First-principles data

According to LDA, α-O (C2/m) (under uniaxial strain of -1% in the [010] direction) (remark: doubtful: a reported test of magnetic order or of stability may not show what is said of it) has a net magnetization of 1.00 μ_B/atom.
According to GGA-PBEsol, CrPt12 (Im-3) (remark: not the ground state; doubtful) has a net magnetization of 0.07 μ_B/atom.
According to r²SCAN, Co₂Ru₃Ni (Amm2) (+1.5% isotropic strain within the (100) plane) has a net magnetization of 0.68 μ_B/atom.
At the MGGAC level, Ni₁₂Pt₃Fe (P4/mmm) (at 8 GPa) shows a net magnetization of 0.82 μ_B/atom.
At the TPSS level, Nb₂CuLaO₇Cl (P4/mmm) shows a net magnetization of 0.00 μ_B/atom.
At the GGA-PBEsol level, VMgI₄ (P2/m) shows a net magnetization of 0.50 μ_B/atom.
At the r²SCAN level, MnNaAsO₄ (I-4) shows a net magnetization of 0.71 μ_B/atom.
At the LDA (VWN) level, TmCsS₂ (R-3m) (+2% isotropic strain within the (0001) plane) shows a net magnetization of 0.50 μ_B/atom.
According to GGA-PBEsol, Ni₃CoFe₃Mn (Imm2) (keeping the MnFe₃PtNi₃ lattice) has a net magnetization of 1.80 μ_B/atom.
According to r²SCAN, Co4PtPd2Ni3 (P4mm) (at 5 GPa) has a net magnetization of 1.08 μ_B/atom.
At the mBEEF level, CeCoSb2 (P4/nmm) shows a net magnetization of 0.47 μ_B/atom.
According to HSE, AlNiCl₆ (C2/m) (+4.5% isotropic strain within the (100) plane) has a net magnetization of 0.12 μ_B/atom.
At the r²SCAN level, Ni3Ag2Cu2 (I4mm) shows a net magnetization of 0.21 μ_B/atom.
According to optB86b-vdW+U, LiNbO3-type MnTiO₃ (-2.4% isotropic strain within the (0001) plane) has a net magnetization of 0.00 μ_B/atom.
According to TASK, AgPd₂Mo (P4/mmm) (at 16 GPa) has a net magnetization of 0.80 μ_B/atom.
At the r²SCAN level, CuCo₃CaB (P6/mmm) (+0.75% isotropic strain within the (0001) plane) shows a net magnetization of 0.47 μ_B/atom.
According to HSE03, Al₂Ru₂Pr₂C (C2/m) has a net magnetization of 0.60 μ_B/atom.
At the r²SCAN level, FeMnTi₂ (P4/mmm) (P4/mmm ordered phase, 67% dissimilar pairs) (remark: doubtful) shows a net magnetization of 0.17 μ_B/atom.
At the MS-B86bl level, MnTl₂SiSe₄ (I-42m) shows a net magnetization of 0.00 μ_B/atom.
At the PBE0 level, CrLiCs₂Br₆ (P-3m1) (uud state) shows a net magnetization of 0.10 μ_B/atom.
According to MN15, β-V₂Mn₂O₇ (C2/m) (under biaxial strain of -2.4% in the (001) plane, other dimensions fixed) has a net magnetization of 0.91 μ_B/atom.
According to rev-vdW-DF2, CrAs₂Se₆ (R3) (+2.4% isotropic strain within the (0001) plane) has a net magnetization of 0.22 μ_B/atom.
According to r²SCAN, RbPrO2 (R-3m) has a net magnetization of 0.50 μ_B/atom.
According to r²SCAN, μ-Co₇Nb₆ (R-3m) (at 20 GPa) (remark: doubtful: two programs disagree under PBEsol) has a net magnetization of 0.24 μ_B/atom.